DFT results

Ta8CoNi3 (P422) by PBE => near-Fermi-level density of states (DOS, window half-width ≈ 0.4 eV) 0.932 states/eV per atom, ΔE$_{mix}$ vs. I4/mcm Ta$_{2}$Co and I4/mcm Ta$_{2}$Ni -1.214 meV per atom
Ag$_{5}$O$_{6}$Pb$_{2}$ (P-31m, #162), neutral nitrogen in an interstitial position (N$_{\mathrm{i}}$), supercell of 26 atoms by r2SCAN+SOC => near-Fermi-level density of states (DOS, window half-width ≈ 0.4 eV) 0.141 states/eV per atom
ordered Ti$_{0.5}$Zr$_{0.5}$N (P4/mmm, #123), neutral oxygen in an interstitial position (O$_{\mathrm{i}}$), supercell of 32 atoms by r2SCAN+rVV10 => near-Fermi-level density of states (DOS, window half-width ≈ 0.4 eV) 0.393 states/eV per atom
C$_{2}$N$_{2}$Nb$_{3}$Ti (P3m1, #156), hafnium at the niobium position (Hf$_{\mathrm{Nb}}$) (site 5 of 6), 5.56% Hf doping by r²SCAN => near-Fermi-level density of states (DOS, window half-width ≈ 0.4 eV) 0.488 states/eV per atom
LiS$_{6}$Ti$_{3}$ (P-3m1, #164), zirconium at the titanium position (Zr$_{\mathrm{Ti}}$) (site 1 of 2), substituted fraction x = 1/12 by optB88-vdW => near-Fermi-level density of states (DOS, window half-width ≈ 0.4 eV) 0.353 states/eV per atom
CuInY$_{2}$ (P4/mmm, #123), neutral copper vacancy defect (Vac$_{\mathrm{Cu}}$), supercell of 32 atoms by PBEsol => near-Fermi-level density of states (DOS, window half-width ≈ 0.4 eV) 0.884 states/eV per atom
Al$_{12}$NbTa$_{2}$Ti (Pmmm, #47), neutral niobium-on-aluminum antisite defect (Nb$_{\mathrm{Al}}$) (site 5 of 6), supercell of 32 atoms by PBE => near-Fermi-level density of states (DOS, window half-width ≈ 0.4 eV) 0.312 states/eV per atom
La4MnFeCo2Si4 (I-42m) by WC => near-Fermi-level density of states (DOS, window half-width ≈ 0.4 eV) 0.726 states/eV per atom
PTi$_{2}$ (P31m, #157), sulfur at the phosphorus position (S$_{\mathrm{P}}$) (site 2 of 2), substituted fraction x = 1/9 by PBE (remark: doubtful) => near-Fermi-level density of states (DOS, window half-width ≈ 0.4 eV) 0.788 states/eV per atom
C$_{2}$NbSc (R-3m, #166), neutral niobium vacancy defect (Vac$_{\mathrm{Nb}}$), supercell of 28 atoms by r²SCAN => near-Fermi-level density of states (DOS, window half-width ≈ 0.4 eV) 0.345 states/eV per atom
fluorite-type cobalt disilicide (Fm-3m, #225), neutral nitrogen in an interstitial position (N$_{\mathrm{i}}$), supercell of 24 atoms by PBE => near-Fermi-level density of states (DOS, window half-width ≈ 0.4 eV) 0.299 states/eV per atom
Au$_{2}$I$_{2}$PTe$_{3}$ (Pm, #6) by optB88-vdW => near-Fermi-level density of states (DOS, window half-width ≈ 0.4 eV) 0.374 states/eV per atom
Mo$_{2}$S$_{8}$TaTi (Pmm2, #25), neutral sulfur vacancy defect (Vac$_{\mathrm{S}}$) (next to 2 Mo and 1 Ti), supercell of 24 atoms by r2SCAN+D3(BJ) => near-Fermi-level density of states (DOS, window half-width ≈ 0.4 eV) 0.391 states/eV per atom
Al$_{4}$CuRu (I422, #97) by LDA => near-Fermi-level density of states (DOS, window half-width ≈ 0.4 eV) 0.492 states/eV per atom
B$_{2}$Co$_{2}$La (I4/mmm, #139) by PBEsol => near-Fermi-level density of states (DOS, window half-width ≈ 0.4 eV) 0.432 states/eV per atom
ordered Zr$_{0.5}$Ti$_{0.5}$C (R-3m, #166), neutral titanium vacancy defect (Vac$_{\mathrm{Ti}}$), supercell of 28 atoms by PBEsol => near-Fermi-level density of states (DOS, window half-width ≈ 0.4 eV) 0.285 states/eV per atom
ordered InP$_{0.5}$Sb$_{0.5}$ (P3m1, #156), cadmium at the indium position (Cd$_{\mathrm{In}}$) (next to 1 P and 3 Sb), substituted fraction x = 1/18 by PBEsol => near-Fermi-level density of states (DOS, window half-width ≈ 0.4 eV) 0.111 states/eV per atom
NbS$_{6}$W$_{2}$, 2D sheet by r2SCAN+SOC => near-Fermi-level density of states (DOS, window half-width ≈ 0.4 eV) 0.293 states/eV per atom
Ge$_{5}$Si$_{5}$Ta$_{2}$W$_{3}$ (Cm, #8) by PBE => near-Fermi-level density of states (DOS, window half-width ≈ 0.4 eV) 0.244 states/eV per atom
Ge3C (P3m1), Si substituting for Ge (site 6 of 6), 1 in 24 by PBE+D3(BJ) (remark: doubtful) => near-Fermi-level density of states (DOS, window half-width ≈ 0.4 eV) 0.148 states/eV per atom
MoSi$_{4}$Ti (P2/c, #13) by PBE => near-Fermi-level density of states (DOS, window half-width ≈ 0.4 eV) 0.400 states/eV per atom
La5Bi3 (P63/mcm) by PBE => near-Fermi-level density of states (DOS, window half-width ≈ 0.4 eV) 1.038 states/eV per atom
Ba$_{3}$O$_{9}$TaTi$_{2}$ (P4/mmm, #123), neutral oxygen vacancy defect (Vac$_{\mathrm{O}}$) (site 4 of 4), supercell of 30 atoms by LDA => near-Fermi-level density of states (DOS, window half-width ≈ 0.4 eV) 0.320 states/eV per atom
Ti2CN (R-3m), neutral C-on-N antisite, 28-atom cell by PBE => near-Fermi-level density of states (DOS, window half-width ≈ 0.4 eV) 0.298 states/eV per atom